We ran PBEsol with a finer k-mesh on r2SCAN+rVV10 geometries on a shorted metal-ferroelectric-metal structure of Pca2_1 Hf0.5Zr0.5O2(001) with Ti-terminated TiN(111) as top and bottom electrodes (8 cation planes thick, ordered alloy, rock-salt TiN strained to fit the film, abrupt single-domain model, polarization counted from cubic fluorite, polarized from bottom to top, with one added O atom between cation planes 5 and 6 from the bottom, one per 79 Å², neutral cell) (remark: not checked against measurements; the added atom left the layer that it was put in; the film became distorted at an interface) and found that its added-O formation energy with O2 at 0 K as reference, no corrections is -4.34 eV.